Calculated properties

- Ca3PbTl2 [Cmmm]: r2SCAN width of the energy range where the principal components of Re ε differ in sign 0.00 eV, mean imaginary part of the interband dielectric function from 800 to 2500 nm 40